Crystal; Space group; Case; Method; Surface energy per unit area [J/m2]; experimental value
lead fluoride(111); #225; slab thickness = 13.8 Å; PBE; 0.19; -
Fe; Fm-3m; (001) surface, 15.4 Å film; EAM (force field); 1.49; Fe (α (bcc), Im-3m): mean surface energy 2.2 J/m²